a-Si₃N₄ surface at coverages of 4.3 nm⁻² for NH₂ and 4.3 nm⁻² for NH, etch step (*N)2Si(OH)2 + H2O(g) → (*N)Si(OH)3 + *NH (H2O breaking the Si-N back bond, with a neighbouring group of the surface as the proton's relay; once the site has reacted with 1 H2O), reacting Si: initial d(Si-O) = 1.65, 1.66 Å, d(Si-N) = 1.74, 1.74 Å, 1.74 Å bond broken, 1.16 nm² supercell by RPBE//r²SCAN+rVV10 (remark: not checked against measurements; one patch of a glass that a learned potential made; one site of one small amorphous model; the surface is metastable, as it has a lower form) → E_ads of the reactant (negative if bound) -0.19 eV, relative energy of the product at the best site found (separated reactants as zero) -1.17 eV
a-In–Ga–Zn–O with cation ratio In:Ga:Zn = 1:3:2, In atom (with a share of the trapped electrons; neighbours O at 2.15, 2.16 and 2.35 Å; nearest metal Ga at 2.74 Å; 1.79 Å from the defect) at an O vacancy (charge 0; the missing O was bonded to 1 In and 2 Ga; nearest metals Ga at 1.8 Å, In at 1.8 Å, Ga at 2.8 Å, Ga at 3.3 Å and Zn at 3.3 Å) by DFT (r2SCAN) (remark: not checked against measurements; a learned potential made the glass; with the core hole its sign may differ) → In 1s binding energy shift in the initial-state approximation, relative to the In mean in the pristine film 0.27 eV, In 1s binding energy shift without final-state effects, relative to the same atom in the absence of the defect -0.17 eV
Al₂O₃ on (001)-oriented Ge, Ge atom (bonded to 1 O at 1.86 Å, 1 F at 2.02 Å and 3 Ge at 2.49 to 2.69 Å; bonded to the added F; 0.2 Å into the Ge from the interface) at a Ge dangling bond (backed by three Ge) with added F (charge 0; 0.1 Å into the amorphous Al2O3 from the interface) in a stack by PBEsol ΔSCF on HSE06 geometries (remark: atoms' shifts narrowly missed their lab check; one small model of the interface; includes a wider rearrangement of the stack; a final state kept from drawing electrons into an empty level) → Ge 2p binding energy shift with respect to the same atom without the defect 1.00 eV, contribution of initial-state effects to the germanium 2p XPS shift compared with the same atom without the defect 0.77 eV, final-state (screening) contribution to the Ge 2p binding energy shift relative to the same atom in the defect-free structure 0.23 eV
TiSi₂ (titanium disilicide) (No. 63), molybdenum-for-titanium substitution (Mo_Ti) by DFT (r2SCAN) (remark: not checked against measurements) → solution energy of Mo relative to bulk Mo and bulk Ti 1.33 eV
monoclinic zirconium dioxide, vacancy-gallium pair (V_O–Ga_Zr), charge 0, spin 1/2, on the O site with 3 Zr at a mean 2.09 Å, about C1 symmetry, nucleus: Zr with 6 O at 2.04 to 2.26 Å, with the most spin by DD-PBE0 on HSE06 geometries (remark: hardly checked against measurements for such a metal; this charge is never the stable one; much of the isotropic part may be the PAW potential's error; the isotropic part is numerically unsure by about 3 MHz; the orbital term is left out, and may be large; the isotropic part lacks core polarization) → a_iso(⁹¹Zr) -74.1 MHz
gaseous AlMe(OMe)2, name: dimethoxo(methyl)aluminium by G0W0@ωB97X-D3(BJ)//ωB97X-D3(BJ) (remark: not checked against measurements) → BE of occupied level 8 (levels counted from the highest, degeneracies grouped) 15.4 eV, BE of occupied level 9 (levels counted from the highest, degeneracies grouped) 15.8 eV, BE of occupied level 10 (levels counted from the highest, degeneracies grouped) 16.5 eV, BE of occupied level 11 (levels counted from the highest, degeneracies grouped) 22.0 eV, BE of occupied level 12 (levels counted from the highest, degeneracies grouped) 22.2 eV, BE of occupied level 13 (levels counted from the highest, degeneracies grouped) 30.4 eV
NH₃* + F* → NH₂* + HF* on Al-terminated Ni₂Al₃(10-11) by r²SCAN+rVV10//rev-vdW-DF2 (remark: the same calculation in rev-vdW-DF2 missed its lab check; a lower minimum lies just before the saddle) → activation barrier from reactants adsorbed at infinite separation 1.57 eV
a-In–Ga–Zn–O with cation ratio In:Ga:Zn = 4:1:1, In atom (with a share of the trapped electrons; neighbours O at 2.05, 2.12 and 2.18 Å; nearest metal In at 2.81 Å; 3.8 Å from the defect) at interstitial H (charge -1; as a hydroxyl; nearest metals In at 2.6 Å, In at 2.6 Å, In at 2.7 Å, Ga at 3.1 Å and In at 3.1 Å) by r²SCAN ΔSCF (remark: not checked against measurements; a learned potential made the glass; metals trap two of the electrons, and in HSE06 such forms are almost never as stable as charge +1; includes a lasting rearrangement of the glass; without the cell's charged background, about 0.2 eV higher per unit of positive charge) → ΔEB(In 3d) with respect to the pristine-film In average 0.06 eV
V_N–H complex near the SiO₂/polar GaN interface, interface 2 (SiO₂ on N-polar GaN(000-1)), 5.9 Å into the GaN by DFT (r2SCAN) (remark: one site in one model; shallow levels aren't counted; the passivant doesn't stay bonded at the defect) → q(EF = E_VBM), GaN 2 e, favored charge state under n-type-limit conditions, EF = EC of GaN 0.00 e
monoclinic hafnia, hydrogen-sulfur pair (Hᵢ–S_O), most stable configuration of each charge state by DD-r²SCAN (remark: not checked against measurements) → min eig(Pij), elastic dipole tensor, q = -1, EF − E_VBM = 0 (positive for expansion) 1.7 eV, second-largest principal value of the elastic dipole tensor Pij at q = -1 with the Fermi level at the valence band edge (positive sign for expansion) 11.1 eV, maximum principal elastic dipole, charge -1, EF − E_VBM = 0 (positive for expansion) 22.6 eV
4H-SiC (P63mc), P on C's site next to vanadium (V, which isn't a vacancy) on Si's site, 4H polytype, charge 0, spin 1, on the quasi-cubic site of C and the quasi-cubic site of Si, about C3v symmetry, nucleus: Si with 4 C at 1.84 to 1.90 Å, 3.17 Å from the atom with the most spin, mean of 6 alike by DD-PBE0 on HSE06 geometries → spin density integrated over the atom's Voronoi cell 0.006 electrons
α-quartz silicon dioxide (No. 154), mercury-for-silicon substitution (Hg_Si), charge -1, spin 1/2, about C2 symmetry, nucleus: O with 1 Si at 1.58 Å and 1 Hg at 2.20 Å, 2.2 Å from the atom with the most spin, mean of 2 alike by PBEsol on HSE06 geometries → isotropic part of the ¹⁷O hyperfine tensor -18.9 MHz, ¹⁷O anisotropic hfi parameter (A∥ − a)/2 -33.4 MHz, spin density integrated over the atom's Voronoi cell 0.216 electrons
AuAl₂ (purple gold) (No. 225), unsupported 1.1-nm-thick nanosheet with (100) faces, made, 7 atomic layers, Al-terminated on both sides, T = 300 K, transport along [011] by PBEsol + non-self-consistent spin-orbit coupling on rescaled r²SCAN geometries (remark: not checked against measurements) → conductance per unit width in the ballistic limit 9.50 G₀/nm, Sharvin conductance per unit cross section GSh/A 0.669 ×10¹⁵ S/m², ballistic G/A as a fraction of the bulk value 1.00, ratio of electrical conductivity to that of the bulk for a common constant relaxation time 0.809
ZnInGaO₄ (indium gallium zinc oxide) (No. 160), arsenic-for-indium substitution (As_In), ordered host, 1×10²⁰ defects per cm³ in charge state +2, excluding free-carrier scattering by PBEsol (partly with r²SCAN force constants) + T-matrix and Boltzmann transport (remark: the same calculation in r2SCAN missed its lab check on dopants that give free carriers; the defect's scattering is probably a little low; the real, disordered material conducts heat much less well) → defect contribution to the mean phonon scattering rate at 0.5 THz 0.026 ns⁻¹, defect contribution to the mean phonon scattering rate at 1 THz 0.37 ns⁻¹, defect contribution to the mean phonon scattering rate at 1.5 THz 1.8 ns⁻¹, defect contribution to the mean phonon scattering rate at 2 THz 6.7 ns⁻¹
amorphous Si4O5N2, reaction Si-N + HCl → Si-Cl + H-N of one molecule with one Si-N bond, at one 1.71 Å bond picked as typical, with the attacked Si bonded to 1 O and 3 N, and the leaving N to 3 Si at angles of 113° and 119° to the bond, in the product by r²SCAN+rVV10 (remark: a learned potential made the glass; the attacked bond doesn't fully break) → Bader charge on the attacked Si atom 3.08 e, partial charge (Bader) on the leaving N -2.07 e, AIM charge on the chlorine atom from the reactant molecule -0.74 e, atoms-in-molecules (AIM) net charge of the transferred hydrogen 0.50 e
bilayer of GaSe-type Ga2SSe (Se-Ga-Ga-S from the bottom) on GaS in AbbA BccB stacking, stacking listed bottom to top, anions in uppercase, layers strained to a common in-plane lattice constant by HSE06 on r²SCAN+rVV10 geometries (remark: not checked against measurements) → calculated band-gap energy 2.68 eV
amorphous InGaZnO₄ with an amorphous Al₂O₃ overlayer, O vacancy with added S (charge +2; 1.6 Å into the amorphous InGaZnO4 from the interface; nearest its centre are S at 0.0 Å, O at 1.7 Å and Ga at 2.3 Å) in a stack by PBEsol on HSE06 geometries (remark: atoms' shifts narrowly missed their lab check; one small model of the interface) → initial-state contribution to the defect-induced In 3d binding-energy shift of an atom 3.1 Å from the defect's center 0.45 eV, change in O 1s binding energy on introducing the defect (initial-state model, single-atom value, 3rd highest among 3 kinds of site 3.1 Å from the defect centre) 0.34 eV, defect-induced O 1s BE shift without final-state effects (one atom 3.1 Å from the defect center, 2nd highest signed value of the 3 site types there) 0.55 eV, initial-state O 1s BE shift due to the defect for the atom with the highest of 3 distinct values 3.1 Å from its center 0.78 eV, initial-state contribution to the defect-induced Al 2p binding-energy shift of an atom 3.1 Å from the defect's center 1.13 eV, defect-induced O 1s BE shift without final-state effects (one atom 3.2 Å from the defect center, lower signed value of the 2 site types there) 0.42 eV
shorted parallel-plate capacitor made of (0001)-oriented WZ Al₀.₈₆B₀.₁₄N and (111)-oriented, nitrogen-terminated VN electrodes, 8 cation planes across the film, ordered cation sublattice with zigzag chains of the minority species, film's in-plane lattice imposed on NaCl-type VN, no domain walls by RPBE on r²SCAN+rVV10 geometries (remark: the same calculation in HSE06 missed its lab check; an electrode reconstructed; an interface reacted; sensitive to spin) → electron barrier height for polarization directed away from the interface 3.37 eV, electron SBH at the interface on the head side of the polarization vector 3.17 eV, hole barrier height for polarization directed away from the interface 1.20 eV, hole SBH at the interface on the head side of the polarization vector 1.39 eV
boron and lutetium co-doped AlN, rocksalt phase, at 4.17% and 4.17% of the cation sites, respectively, fully relaxed, single Al₄₄B₂Lu₂N₄₈ SQS by HSE06 on r²SCAN+rVV10 geometries (remark: this method missed its lab check) → calculated band-gap energy (counting any defect levels) 4.59 eV
elementary step HCOOH* → COOH* + H* on Rh(111) precovered with 1.9 cyclopentadienyl groups per nm², surface cell area 1.57 nm² by r²SCAN+rVV10//rev-vdW-DF2 (remark: not checked against measurements; an adsorbed state may be short-lived; the slab's lower magnetic state isn't used) → ΔrE for separately adsorbed species -0.92 eV
NbSi₂ (niobium disilicide) (No. 180), bismuth impurity atoms dissolved, chemical-potential range limited by precipitation of the pure elements or by vacancies forming spontaneously, without other compounds as competing phases by RPBE on r²SCAN geometries (remark: the same calculation in r2SCAN missed its lab check) → Nb-rich equilibrium activation enthalpy of diffusion via V_Si, with its most stable site as the zero of energy 1.88 eV, equilibrium Ea for Si-vacancy-assisted diffusion from the ground-state site, Si-rich 2.67 eV
zinc-blende ZnS (F-43m), vacancy of S next to interstitial H, charge -1, atom: Zn with 3 S at 2.43 to 2.69 Å and 1 Zn at 2.44 Å, 1.9 Å from the defect by PBEsol ΔSCF on r²SCAN geometries (remark: such values missed their lab check, which had only other elements) → Zn 2p core-electron binding energy shift (ΔCEBE) relative to the pristine lattice -0.96 eV
gaseous Sb(OH)(OiPr)2⁺, doublet, cation of: hydroxodiisopropoxoantimony by ωB97X-D3(BJ) → Hirshfeld charge of the antimony atom 0.78 e, charge on the hydroxy group from Hirshfeld population analysis -0.11 e, least positive Hirshfeld charge on one isopropoxo ligand -0.05 e, most positive Hirshfeld charge on one isopropoxo ligand 0.38 e, net Hirshfeld spin population at the Sb site 0.01, Hirshfeld spin population on the hydroxo ligand 0.02
wurtzite Al₀.₆₇Sc₀.₃₃N(0001) capacitor with short-circuited Mo(110) electrodes, 8 cation planes thick, ordered alloy with zigzag chains of the rarer cation, bcc Mo strained to fit the film, abrupt single-domain model, with Al in place of the metal of the electrode's first plane at its top interface, polarized away from the top interface by r²SCAN+rVV10 (remark: not checked against measurements; an electrode reconstructed) → Pz(film center)/Pz(bulk) 105 %